First-principles data

intermetallic Li4CeSn2 in R-3m by r2SCAN+rVV10 → ρ_calc 4.34 g/cm³, energy above the convex hull of competing phases 29 meV atom⁻¹, cohesive energy 3.05 eV/atom, electronic DOS g(E_F) 0.42 per eV per atom
ZrTi2S6 in C2/m by r2SCAN+rVV10 → ρ_calc 3.42 g/cm³, energy above the convex hull of competing phases 18 meV atom⁻¹, cohesive energy 5.40 eV/atom
cubic LaCuO3 by r2SCAN → ρ_calc 7.34 g/cm³, cohesive energy 5.52 eV/atom
cesium copper zinc telluride Cs3Cu2Zn2Te7 in C2/m by r2SCAN+rVV10 → ρ_calc 5.58 g/cm³, energy above the convex hull of competing phases 21 meV atom⁻¹, cohesive energy 2.90 eV/atom, electronic DOS g(E_F) 0.19 per eV per atom
thorium chloride ThCl in P4/nmm by r2SCAN → ρ_calc 7.76 g/cm³, cohesive energy 4.93 eV/atom, electronic DOS g(E_F) 0.615 per eV per atom
ullmannite-type PdSbS in P213 by r2SCAN → ρ_calc 7.10 g/cm³, energy above the convex hull of competing phases -49 meV atom⁻¹, cohesive energy 3.65 eV/atom, electronic DOS g(E_F) 0.35 per eV per atom
AlPCl8 in F-43m by r2SCAN+D4 → ρ_calc 1.97 g/cm³
Hg3Se2F2 in I213 by r2SCAN → ρ_calc 8.79 g/cm³, energy above the convex hull of competing phases -35 meV atom⁻¹, cohesive energy 2.07 eV/atom
IO3 in R-3 by r2SCAN → ρ_calc 5.71 g/cm³, energy above the convex hull of competing phases 212 meV atom⁻¹, cohesive energy 2.43 eV/atom
strontium iridium arsenide SrIr2As2 in I4/mmm by r2SCAN+rVV10 → ρ_calc 10.38 g/cm³, energy above the convex hull of competing phases 19 meV atom⁻¹, cohesive energy 5.34 eV/atom, electronic DOS g(E_F) 0.40 per eV per atom
Ba2SiP4 in I-42d by r2SCAN+rVV10 → ρ_calc 3.93 g/cm³, energy above the convex hull of competing phases -24 meV atom⁻¹, cohesive energy 4.32 eV/atom
Mg2Ti4C3O3 in P-3m1 by r2SCAN → ρ_calc 4.53 g/cm³, energy above the convex hull of competing phases 26 meV atom⁻¹, cohesive energy 6.43 eV/atom, electronic DOS g(E_F) 0.22 per eV per atom
tantalum mercury indium selenide TaHg2In3Se2 in P-6m2 by r2SCAN+rVV10 → ρ_calc 9.32 g/cm³, energy above the convex hull of competing phases 28 meV atom⁻¹, cohesive energy 3.26 eV/atom, electronic DOS g(E_F) 0.31 per eV per atom
cesium aluminum silicide CsAlSi in P63/mmc by r2SCAN+rVV10 → ρ_calc 3.23 g/cm³, energy above the convex hull of competing phases 62 meV atom⁻¹, cohesive energy 3.20 eV/atom
chromium selenide CrSe in P42/mmc by r2SCAN+rVV10 → ρ_calc 4.63 g/cm³, energy above the convex hull of competing phases 188 meV atom⁻¹, cohesive energy 3.76 eV/atom [experiment: CrSe (P63/mmc): density 6.1 g/cm³]
CuGaGe2P4 in Pc by r2SCAN → ρ_calc 4.32 g/cm³, energy above the convex hull of competing phases 13 meV atom⁻¹, cohesive energy 3.74 eV/atom
Li2BeB in P-3m1 by PBE → ρ_calc 1.05 g/cm³, energy above the convex hull of competing phases 192 meV atom⁻¹, cohesive energy 3.20 eV/atom, electronic DOS g(E_F) 0.25 per eV per atom
lithium gold antimonide Li2AuSb in F-43m by r2SCAN → ρ_calc 7.83 g/cm³, energy above the convex hull of competing phases 6 meV atom⁻¹, cohesive energy 2.85 eV/atom, electronic DOS g(E_F) 0.05 per eV per atom
wurtzite LiF in P63mc by PBEsol → ρ_calc 2.16 g/cm³ [experiment: LiF (Fm-3m): density 2.632 g/cm³]
ordered SiI0.5Cl0.5 in P3m1 by r2SCAN+rVV10 → ρ_calc 3.24 g/cm³, energy above the convex hull of competing phases 111 meV atom⁻¹, cohesive energy 3.59 eV/atom
La2AgN2I2 in I4/mmm by r2SCAN+rVV10 → ρ_calc 6.40 g/cm³, energy above the convex hull of competing phases 262 meV atom⁻¹, cohesive energy 4.57 eV/atom, electronic DOS g(E_F) 0.08 per eV per atom
Ca3Pt in P6322 by r2SCAN → ρ_calc 3.78 g/cm³, energy above the convex hull of competing phases 35 meV atom⁻¹, cohesive energy 3.59 eV/atom, electronic DOS g(E_F) 0.39 per eV per atom
CdZrBr6 in P-31c by r2SCAN+D4 → ρ_calc 4.36 g/cm³, energy above the convex hull of competing phases 8 meV atom⁻¹
MnP-type VAs in Pnma, no spin by r2SCAN+rVV10 → ρ_calc 6.96 g/cm³, cohesive energy 4.59 eV/atom, electronic DOS g(E_F) 0.407 per eV per atom [experiment: VAs (Pnma): density 6.28 g/cm³]
zirconium titanium nickel hydride ZrTiNi2H6 in Amm2 by r2SCAN+rVV10 → ρ_calc 5.99 g/cm³, energy above the convex hull of competing phases 7 meV atom⁻¹, cohesive energy 3.90 eV/atom, electronic DOS g(E_F) 0.27 per eV per atom
LiMg2Zr in Fm-3m by r2SCAN → ρ_calc 2.83 g/cm³, energy above the convex hull of competing phases 238 meV atom⁻¹, cohesive energy 2.48 eV/atom, electronic DOS g(E_F) 0.37 per eV per atom
zinc platinum oxide Zn2Pt3O8 in C2/m by r2SCAN → ρ_calc 8.99 g/cm³, energy above the convex hull of competing phases 127 meV atom⁻¹, cohesive energy 4.11 eV/atom
sodium palladium bromide Na2PdBr6 in P-31m by r2SCAN+rVV10 → ρ_calc 4.27 g/cm³, energy above the convex hull of competing phases 124 meV atom⁻¹, cohesive energy 2.58 eV/atom
BaHgGe2Se6 in P1 by r2SCAN → ρ_calc 5.54 g/cm³, energy above the convex hull of competing phases 14 meV atom⁻¹, cohesive energy 3.30 eV/atom
gold bromide AuBr3 in P21/c by r2SCAN+rVV10 → ρ_calc 6.02 g/cm³, energy above the convex hull of competing phases 9 meV atom⁻¹, cohesive energy 2.23 eV/atom
lithium copper sulfide LiCu3S8 in R-3 by r2SCAN → ρ_calc 3.82 g/cm³, energy above the convex hull of competing phases 32 meV atom⁻¹, cohesive energy 3.38 eV/atom, electronic DOS g(E_F) 0.54 per eV per atom
lithium cobalt silicide LiCoSi in P4/nmm by r2SCAN → ρ_calc 3.71 g/cm³, cohesive energy 3.96 eV/atom, electronic DOS g(E_F) 0.247 per eV per atom